PBEsol run on trigonal Li3ScBi2 (P-3m1, No. 164) finished: density of states within about 0.2 eV of the Fermi level = 0.167 states/eV per atom
r2SCAN run on MgGeAs2 (I-42d), at 1 GPa finished: mean electron effective mass = 0.11 m_e
MACE-MPA-0 (machine-learned potential) run on rhombohedral Ca2TaTiO6 (R3, No. 146) finished: lowest optical phonon at the zone centre (negative if imaginary) = 124.5 cm⁻¹
rev-vdW-DF2 run on trigonal In5Ga3Te4Se4 (P3m1, No. 156), biaxially strained by -1% in the (0001) plane finished: energy relative to the unstrained cell = 1.476 meV/atom, mean in-plane stress, positive in tension = -0.721 GPa
r2SCAN run on Fe4Sb4Se3S (P1), at 10 GPa finished: longest distance from S to its first shell of neighbours = 2.242 Å, change in volume = -6.774 %
r2SCAN run on tetragonal CsBe4As3 (P4/mmm, No. 123) finished: density = 4.324 g/cm³, mean distance to the nearest neighbour = 2.456 Å, lattice constant a = 3.810 Å, lattice constant c = 10.41 Å, mean distance from the As site to its first shell of neighbours = 2.331 Å
HSE06 run on Ti2Si3C5 (I-4m2) finished: calculated smallest direct gap = 1.130 eV
v2-sregTM run on Sc4AgGa2In (R-3m) finished: density of states within about 0.2 eV of the Fermi level = 0.789 states/eV per atom
r²SCAN+rVV10 run on cubic CoIr3 (Pm-3m, No. 221), biaxially strained by -2.4% in the (001) plane finished: volume = 13 Å³/atom
BEEF-vdW run on monoclinic V2TaC2 (C2/c, No. 15) finished: density of states within about 0.2 eV of the Fermi level = 0.587 states/eV per atom
r2SCAN run on HfMoNiGa5 (Pmm2) finished: density of states within about 0.2 eV of the Fermi level = 0.488 states/eV per atom
LDA run on tetragonal PtPd2Cu (P4/mmm, No. 123) finished: formation energy = -0.1 eV/atom
HSE06 run on Ni2In-type SrF2, at p = 6 GPa finished: calculated band gap = 8.6 eV
r2SCAN run on rhombohedral CoPd2PtS6 (R-3, No. 148) finished: volume = 17 Å³/atom
PBEsol run on cubic Ta7Co (Pm-3, No. 200), biaxially strained by +1.5% in the (001) plane finished: density of states within about 0.2 eV of the Fermi level = 0.998 states/eV per atom, energy relative to the unstrained cell = 8.231 meV/atom, mean in-plane stress, positive in tension = 5.243 GPa
PBEsol run on rhombohedral RbCuF6 (R-3, No. 148) finished: lowest optical phonon at the zone centre (negative if imaginary) = 68.98 cm⁻¹
PET-MAD-S 1.6 (machine-learned potential) run on tetragonal RaAgSF (P4/nmm, No. 129) finished: elastic constant C44 = 21.22 GPa, Poisson's ratio (Hill average) = 0.336, longitudinal speed of sound in a polycrystal = 3.269 km/s, transverse speed of sound in a polycrystal = 1.623 km/s, elastic Debye temperature = 190.5 K
HSE06 run on orthorhombic SrSc2O4 (Ama2, No. 40) finished: calculated band gap = 5.0 eV
EAM (force field) run on monoclinic Co4Ni3Cu (P2/m, No. 10), ε = +2% along [010], all other strain components zero finished: energy relative to the unstrained cell = 3.827 meV/atom, uniaxial stress, positive in tension = 5.282 GPa
LDA run on trigonal RuAgCo (P3m1, No. 156) (remark: doubtful: it includes the strain energy of another functional's geometry) finished: formation energy = 0.4 eV/atom
MACE-MPA-0 (machine-learned potential) run on orthorhombic Y3Sc2AlN6 (Pmm2, No. 25) finished: lowest optical phonon at the zone centre (negative if imaginary) = -324.1 cm⁻¹
MACE-MPA-0 (machine-learned potential) run on tetragonal PbZnS2 (P4/mmm, No. 123) finished: formation energy = -0.3 eV/atom
MVS run on C10H14O4Pt (P-1) (remark: doubtful) finished: mean electron effective mass = 2.63 m_e
HSE06 run on tetragonal CdMg4S2Se3 (I-4m2, No. 119) finished: calculated band gap = 3.0 eV